| formula | case | method | remark | result |
|---|---|---|---|---|
| β-Si3N4(0001) with 6.0 F and 6.0 NH per nm² | Al atom (bonded to 3 C, and to F of the surface) of intact adsorbed AlMe3, adsorbed at a surface density of 0.67 × 10¹⁴ per cm² | PBEsol ΔSCF on r2SCAN+rVV10 geometries | not checked against measurements; at best metastable, as a reacted form is lower | core-level Al 2p3/2 binding-energy shift (relative to Al bonded to 3 C in gaseous AlMe3) -1.48 eV |
| the transition state of the gas-phase protolysis SnH2(CH3)2 + H2 → SnH3(CH3) + CH4 | singlet path | ωB97X-D3(BJ) | - | Sn-C distance (breaking bond) 2.43 Å; Sn-C Mayer bond order (breaking bond) 0.47; H-H distance (breaking bond) 1.15 Å; H-H Mayer bond order (breaking bond) 0.38; Sn-H distance (forming bond) 2.09 Å; Sn-H Mayer bond order (forming bond) 0.38 |